| Formula | Symmetry | Theory | Magnetic moment per atom [μB/atom] |
|---|---|---|---|
| K2CeHfS4 (potassium cerium hafnium sulfide) | P2/m | r2SCAN+rVV10 | 0.0 |